Calculated properties

crystal & symmetry & method & free-carrier plasma energy without interband screening [eV] & unscreened plasma energy (minimum over polarisation directions) [eV] & energy of the lowest plasmon mode [eV] & −Re(ε)/Im(ε) at a wavelength of 633 nm & fraction of incident sunlight absorbed by an opaque specimen [%] & visible transmittance T_vis at a film thickness of 10 nm [%] \\
\hline
CaMg9Ni3 & C2/m, No. 12 & DFT (r2SCAN) & 4.46 & 4.00 & 11.44 & 0.51 & 28 & 21 \\
Mg4IrPd3 & P4/mmm & DFT (r2SCAN) & 5.43 & 5.17 & 15.10 & 0.87 & 31 & 35 \\